Calculated properties

Calculations on HfZr5N6 (P2/m) (+2.4% biaxial strain in (001), no Poisson relaxation) with PET-OMat-S (machine-learned potential) yield an energy relative to the unstrained cell of 22.33 meV/atom and a mean in-plane stress, positive in tension of 11.89 GPa.

With PET-OMAD-S+D3(BJ) (machine-learned potential), we obtain for Cd4Hg2SeS5 (P3m1) (ε_biax = +3% in the (11-20) plane) an energy relative to the unstrained cell of 11.35 meV/atom and a mean in-plane stress, positive in tension of 2.530 GPa.

Calculations on B2NAs (Pm) (+3% shear strain between [001] and [010]) with PET-MAD-S 1.6 (machine-learned potential) (remark: doubtful: it relaxed to a cell whose proportions differ from the given one's by over 8%) yield an energy relative to the unstrained cell of 4.988 meV/atom and a shear stress of 5.108 GPa.

Calculations on carborundum (SiC) (P3m1) (ε_biax = -2.4% in the (10-10) plane) with EDIP (force field) yield an energy relative to the unstrained cell of 18.88 meV/atom and a mean in-plane stress, positive in tension of -12.46 GPa.

Calculations on ordered InGa0.5Al0.5O3 (Cm) (ε_biax = +1% in the (001) plane) with SevenNet-0 (machine-learned potential) yield an energy relative to the unstrained cell of 1.339 meV/atom and a mean in-plane stress, positive in tension of 1.792 GPa.

With PBE, we obtain for ordered Sn0.8Ge0.2S0.6Te0.4 (R3m) (ε_biax = +0.5% in the (0001) plane) an energy relative to the unstrained cell of 0.306 meV/atom and a mean in-plane stress, positive in tension of 0.361 GPa.

Calculations on ordered Sn0.125Si0.875 (P-43m) (ε_biax = +0.5% in the (001) plane) with PBE yield an energy relative to the unstrained cell of 0.494 meV/atom and a mean in-plane stress, positive in tension of 0.719 GPa.

Calculations on Cd2SeTe (P3m1) (-0.8% biaxial strain in the (0001) plane) with bond-order (force field) yield an energy relative to the unstrained cell of 0.645 meV/atom and a mean in-plane stress, positive in tension of -0.534 GPa.

With PBE, we obtain for ordered AgCl0.5Br0.5 (R-3m) (+3% biaxial strain in (0001), no Poisson relaxation) an energy relative to the unstrained cell of 9.988 meV/atom and a mean in-plane stress, positive in tension of 2.224 GPa.

Calculations on yttrium platinum bismuth (YPtBi) (F-43m) (uniaxially strained by +1.6% along [001], zero transverse strain) with LDA yield an energy relative to the unstrained cell of 3.239 meV/atom and a uniaxial stress, positive in tension of 2.644 GPa.

Calculations on NiCu2Al (R-3m) (+0.75% uniaxial strain along [0001]) with MACE-MPA-0 (machine-learned potential) yield an energy relative to the unstrained cell of 0.424 meV/atom and a uniaxial stress, positive in tension of 1.448 GPa.

With PBEsol, we obtain for gallium(III) phosphide (GaP) (R-3m) (ε_biax = +1.5% in the (0001) plane) an energy relative to the unstrained cell of 4.864 meV/atom and a mean in-plane stress, positive in tension of 2.642 GPa.